Calculated properties

At the DFT-r2SCAN level, O on C's site next to Sc on Si's site in 4H-SiC in P63mc (4H polytype, charge +1, on the C site with 4 Si at 1.88 to 1.90 Å and the Si site with 4 C at 1.88 to 1.89 Å) (remark: such values missed their lab check) shows a C 1s binding-energy shift from the defect-free crystal in the initial-state approximation (average of 2 atoms 3.2 Å from the defect center) of 0.70 eV, a Si 2p binding-energy shift from the defect-free crystal in the initial-state approximation (average of 2 atoms 3.3 Å from the defect center) of 0.24 eV, a C 1s binding-energy shift from the defect-free crystal in the initial-state approximation (average of 2 atoms 3.5 Å from the defect center) of 0.65 eV and a C 1s binding-energy shift from the defect-free crystal in the initial-state approximation (average of 2 atoms 3.7 Å from the defect center) of 0.57 eV.